{"formula": "GeSn₄C₅", "sg": "R3m", "xc": "r2SCAN+rVV10", "remark": "doubtful: it includes the strain energy of another functional's geometry", "formation energy per atom [eV/atom]": 1.11}